PBEsol ΔSCF on r2SCAN+rVV10 geometries gives a C atom (in C5H9N2, which has no bond to the surface; bonded to 3 H and N; C-N 1.45 Å) of reacted 1,3-dimethylimidazol-2-ylidene (turned into C5H9N2 (with H from the slab, with no bond to the surface)) on amorphous SiO2 with 2.1 OSiMe3 and 2.1 OH per nm² (coverage 0.69 per nm²) (remark: not checked against measurements; one small patch, and a learned potential made the glass; the surface is metastable, as it has a lower form; other products may be lower) a core-level C 1s binding-energy shift (relative to C bonded to 3 H and N in gaseous IMe) of 0.49 eV.